First-principles data

At the r²SCAN+rVV10 level, orthorhombic Fr2CoS2 (space group Ibam) shows an E_form of -1.0 eV per atom.

According to r2SCAN, tetragonal CrNi8 (space group I4/mmm) has an E_form of 0.0 eV per atom.

At the r2SCAN level, tetragonal VRhAl5 (space group P4/mmm) shows an E_form of -0.5 eV per atom.

According to r²SCAN+rVV10, monoclinic MoO(AsF6)F3 (space group P2_1/c) has an E_form of -2.4 eV per atom.

At the r²SCAN+rVV10 level, monoclinic C6H6BrNO (space group P2_1/c) shows an E_form of -0.1 eV per atom.

At the r2SCAN level, monoclinic La2Ru2Si2C (space group C2/m) shows an E_form of -0.8 eV per atom.

At the r2SCAN level, tetragonal HfCd2In (space group P4/mmm) shows an E_form of -0.1 eV per atom.

According to r²SCAN+rVV10, monoclinic KCaBeCl5 (space group C2/c) has an E_form of -2.3 eV per atom.

According to r²SCAN+U, NiIr2F8 (space group C2/m) has an E_form of -1.6 eV per atom.

At the r2SCAN level, La3Pt8Ge (space group R3m) shows an E_form of -1.0 eV per atom.

At the r2SCAN level, monoclinic MgCoZn12 (space group C2/m) shows an E_form of 0.0 eV per atom.

At the r2SCAN level, orthorhombic Zr3NbC4 (space group Cmmm) shows an E_form of -0.9 eV per atom.

At the r²SCAN+rVV10 level, monoclinic C40H32N2O2 (space group C2) shows an E_form of -0.1 eV per atom.

At the r2SCAN level, monoclinic Na2BiCrSe4 (space group P2/m) shows an E_form of -0.9 eV per atom.

According to r2SCAN, NiScIO6 (space group P-31c) has an E_form of -1.4 eV per atom.

According to r²SCAN+rVV10, monoclinic Sr3Mg2Bi4 (space group C2/m) has an E_form of -0.8 eV per atom.